Crystal	Symmetry	Functional	E_form [eV/atom]
tetragonal CoPtCu₃Al₃	P4mm	MACE-MPA-0 (machine-learned potential)	-0.3